Calculated properties

| Compound | Symmetry | Case | Method | Remark | Result | measured |
|---|---|---|---|---|---|---|
| Ca(111) on a TaC(001) substrate | - | - | r2SCAN+rVV10 | - | interfacial cleavage energy 1.78 J/m^2; min(W<sub>sep</sub>, 2γ_metal) 1.12 J/m^2; Young's contact angle 0 deg; film–substrate separation 2.44 Å | - |
| Amm2 BaTiO3(100) on Pbca PdSe2(001) | - | - | r2SCAN+rVV10 with HSE06 band edges | - | valence band lineup (BaTiO<sub>3</sub> measured from PdSe<sub>2</sub>) -1.95 eV | - |
| Ta<sub>3</sub>HfC<sub>4</sub> | #221 | - | r²SCAN | - | rigidity modulus 228 GPa; Young's modulus E 551 GPa | - |
| P-3m1 Nd2O2Se(01-11) on I-42d CuGaS2(101) | - | - | r2SCAN+rVV10 | - | work of separation (WoS) 0.597 J/m^2; minimum distance across the interface d<sub>min</sub> 1.95 Å; interface dipole potential -0.520 eV | - |
| La<sub>2</sub>TiO<sub>5</sub>(001) [Pnma] grown on SrIn<sub>2</sub>P<sub>2</sub>(0001) [P6<sub>3</sub>/mmc] | - | - | r2SCAN+rVV10 with HSE06 band edges | - | valence band lineup (La<sub>2</sub>TiO<sub>5</sub> measured from SrIn<sub>2</sub>P<sub>2</sub>) -2.99 eV; conduction band lineup (La<sub>2</sub>TiO<sub>5</sub> measured from SrIn<sub>2</sub>P<sub>2</sub>) 1.10 eV | - |
| CaFI/In2Se3-tet van der Waals heterostructure | - | - | r2SCAN+rVV10 | - | E<sub>bind</sub> 10.2 meV/Å^2; interfacial distance 3.71 Å; interface dipole energy -0.0485 eV | - |
| GeSb<sub>2</sub>Te<sub>4</sub>(0001) [R-3m] grown on WSe<sub>2</sub>(0001) [P6<sub>3</sub>/mmc] | - | - | r2SCAN+rVV10 with HSE06 band edges | - | valence band lineup (GeSb<sub>2</sub>Te<sub>4</sub> measured from WSe<sub>2</sub>) 0.382 eV; conduction band lineup (GeSb<sub>2</sub>Te<sub>4</sub> measured from WSe<sub>2</sub>) -0.806 eV | - |
| Pd(100) [Fm-3m] deposited on SrO(100) [Fm-3m] | - | - | r2SCAN+rVV10 with HSE06 band edges | this method failed a lab check: a barrier's change between two metals on one substrate | E<sub>c</sub> − E<sub>F</sub> at the interface 2.45 eV; E<sub>F</sub> − E<sub>v</sub> at the interface 2.32 eV | - |
| SrGa<sub>4</sub>(112) [I4/mmm] on a TaN(100) [Fm-3m] substrate | - | - | r2SCAN+rVV10 | - | work of separation (WoS) 1.67 J/m^2; minimum distance across the interface d<sub>min</sub> 2.62 Å; contact potential 0.810 eV | - |
| AlN(10-10) [P6<sub>3</sub>mc] on a CaH<sub>2</sub>(001) [Pnma] substrate | - | - | r2SCAN+rVV10 | - | work of separation (WoS) 1.72 J/m^2; minimum distance across the interface d<sub>min</sub> 1.68 Å; interface dipole potential 1.41 eV | - |
| KCuO<sub>2</sub>(010) [Cmcm] on a BaTe<sub>3</sub>(100) [P-42<sub>1</sub>m] substrate | - | - | r2SCAN+rVV10 | - | work of separation (WoS) 0.139 J/m^2; minimum distance across the interface d<sub>min</sub> 3.50 Å; interface dipole potential -1.27 eV | - |
| BN(100) [F-43m] grown on CaMoO<sub>4</sub>(001) [I4<sub>1</sub>/a] | - | - | r2SCAN+rVV10 with HSE06 band edges | - | valence band lineup (BN measured from CaMoO<sub>4</sub>) 1.65 eV; conduction band lineup (BN measured from CaMoO<sub>4</sub>) 2.62 eV | - |
| P4/nmm ThOTe(001) on P-42m AgIn5Se8(001) | - | - | r2SCAN+rVV10 with HSE06 band edges | - | valence band lineup (ThOTe measured from AgIn<sub>5</sub>Se<sub>8</sub>) 0.495 eV; conduction band lineup (ThOTe measured from AgIn<sub>5</sub>Se<sub>8</sub>) -0.144 eV | - |
| MoTe<sub>2</sub>(0001) [P6<sub>3</sub>/mmc] grown on ZnV<sub>2</sub>O<sub>6</sub>(201) [C2/m] | - | - | r2SCAN+rVV10 with HSE06 band edges | - | valence band lineup (MoTe<sub>2</sub> measured from ZnV<sub>2</sub>O<sub>6</sub>) 2.87 eV; conduction band lineup (MoTe<sub>2</sub> measured from ZnV<sub>2</sub>O<sub>6</sub>) 0.492 eV | - |
| C2/m CuAl(001) on R-3m Bi(0001) | - | - | r2SCAN+rVV10 | - | work of separation (WoS) 1.03 J/m^2; minimum distance across the interface d<sub>min</sub> 2.69 Å; contact potential 0.345 eV | - |
| InAs(110) [F-43m] on a BN(110) [F-43m] substrate | - | - | r2SCAN+rVV10 | - | work of separation (WoS) 0.501 J/m^2; minimum distance across the interface d<sub>min</sub> 2.24 Å; interface dipole potential -0.823 eV | - |
| Tb(0001) [P6<sub>3</sub>/mmc] deposited on HfZrO<sub>4</sub>(110) [P-1] [baddeleyite (110)] | - | - | r2SCAN+rVV10 with HSE06 band edges | this method failed a lab check: a barrier's change between two metals on one substrate; 4f levels left out | E<sub>c</sub> − E<sub>F</sub> at the interface 0.663 eV; E<sub>F</sub> − E<sub>v</sub> at the interface 4.71 eV | - |
| VNi<sub>3</sub>(112) [I4/mmm] deposited on WSe<sub>2</sub>(0001) [P6<sub>3</sub>/mmc] | - | - | r2SCAN+rVV10 with HSE06 band edges | this method failed a lab check: a barrier's change between two metals on one substrate | E<sub>c</sub> − E<sub>F</sub> at the interface 0.683 eV; E<sub>F</sub> − E<sub>v</sub> at the interface 0.733 eV | - |
| InGa<sub>3</sub>N<sub>4</sub>(010) [Cm] [wurtzite (11-20)] grown on Si(100) [Fd-3m] | - | - | r2SCAN+rVV10 with HSE06 band edges | - | valence band lineup (InGa<sub>3</sub>N<sub>4</sub> measured from Si) -1.77 eV; conduction band lineup (InGa<sub>3</sub>N<sub>4</sub> measured from Si) -0.700 eV | - |
| NdGa<sub>2</sub>(10-11) [P6/mmm] deposited on Mg<sub>2</sub>Si(111) [Fm-3m] | - | - | r2SCAN+rVV10 with HSE06 band edges | this method failed a lab check: a barrier's change between two metals on one substrate; 4f levels left out | E<sub>c</sub> − E<sub>F</sub> at the interface -0.0260 eV; E<sub>F</sub> − E<sub>v</sub> at the interface 0.564 eV | - |
| Cu2CdIn2Se5 | Cm | (20-1) surface | r²SCAN | - | surface energy σ 0.5 J/m^2 | - |
| Co<sub>3</sub>Ru/a-ZrO<sub>2</sub> interface | - | - | r²SCAN | a learned potential made the glass | vacuum work function of the electrode cleaved from the insulator 4.40 eV; W<sub>sep</sub> (unrelaxed) 2.00 J/m^2 | - |
| GaP(111)B [F-43m] grown on AlP(111)A [F-43m], coincidence cell 3 | - | - | r2SCAN+rVV10 with HSE06 band edges | - | valence band lineup (GaP measured from AlP) 0.689 eV; conduction band lineup (GaP measured from AlP) 0.637 eV | the interface of AlP with GaP (zincblende): valence band offset 0.55 eV (GaP's edge is the higher) |
| Pt(111)–1L-Bi<sub>2</sub>Se<sub>3</sub> interface | - | - | r2SCAN+rVV10 | - | W<sub>ad</sub> (unrelaxed) 1.18 J/m^2; vertical separation d<sub>z</sub> at the interface 2.28 Å; WF of the contact 5.86 eV; vacuum-level shift ΔE<sub>vac</sub> upon sheet adsorption -0.849 eV | - |
| SnS<sub>2</sub>/SnSb<sub>2</sub>Te<sub>4</sub> van der Waals heterostructure | - | - | r2SCAN+rVV10 | unreliable, as it has next to no gap | E<sub>bind</sub> 13.8 meV/Å^2; interfacial distance 3.48 Å | - |
| W<sub>2</sub>C(010) [Pbcn] on a Zn<sub>2</sub>PN<sub>3</sub>(100) [Cmc2<sub>1</sub>] substrate | - | - | r2SCAN+rVV10 | this method failed a lab check: work of separation | work of separation (WoS) 3.20 J/m^2 | - |
| ScAlN<sub>2</sub>(010) [Pmc2<sub>1</sub>] [wurtzite (10-10)] grown on ZrO<sub>2</sub>(001) [P4<sub>2</sub>/nmc] | - | - | r2SCAN+rVV10 with HSE06 band edges | - | valence band lineup (ScAlN<sub>2</sub> measured from ZrO<sub>2</sub>) 2.39 eV; conduction band lineup (ScAlN<sub>2</sub> measured from ZrO<sub>2</sub>) 0.904 eV | - |
| V<sub>3</sub>Si(100) [Pm-3n] on an Al(111) [Fm-3m] substrate | - | - | r2SCAN+rVV10 | - | work of separation (WoS) 3.30 J/m^2; minimum distance across the interface d<sub>min</sub> 2.45 Å; contact potential -0.264 eV | - |
| PtCoO<sub>2</sub>(0001) [R-3m] on a ZrO<sub>2</sub>(210) [Pca2<sub>1</sub>] substrate | - | - | r2SCAN+rVV10 | this method failed a lab check: work of separation | work of separation (WoS) 2.75 J/m^2 | - |
| Si<sub>3</sub>N<sub>4</sub>(10-10) [P31c] grown on CuInS<sub>2</sub>(110) [I-42d] | - | - | r2SCAN+rVV10 with HSE06 band edges | - | valence band lineup (Si<sub>3</sub>N<sub>4</sub> measured from CuInS<sub>2</sub>) -1.65 eV; conduction band lineup (Si<sub>3</sub>N<sub>4</sub> measured from CuInS<sub>2</sub>) 3.30 eV | - |
| Mg(0001) [P6<sub>3</sub>/mmc] on a Ta<sub>5</sub>N<sub>6</sub>(0001) [P6<sub>3</sub>/mcm] substrate | - | - | r2SCAN+rVV10 | - | work of separation (WoS) 2.06 J/m^2; minimum distance across the interface d<sub>min</sub> 2.30 Å; contact potential -0.163 eV | - |
| In<sub>3</sub>Zr | #139 | - | r²SCAN | - | mean atomic volume 22 Å³ per atom | - |